First-principles data

Calculations on orthorhombic lanthanum tantalate (uniaxial [100] strain of +3%) with r²SCAN+rVV10 yield an electron effective mass of 1.07 electron masses.